* Al1 In1 N3 Sc1 (space group P3m1), +2% biaxial strain in the (0001) plane, other dimensions held: QSGW calculated energy gap 3.42 eV
* Si (space group C2/m), at 1 GPa: HSE calculated energy gap 0.81 eV [observed: Si (diamond, Fd-3m) at ambient pressure: band gap 1.11 eV (298 K)]